DFT results

TaWC [P3m1, no. 156] was studied in BLYP+SOC, where its D(E) averaged from about 0.2 eV below to about 0.2 eV above EF equals 0.368 states/eV per atom and its average electron speed at the Fermi level equals 5.926 10⁵ m/s.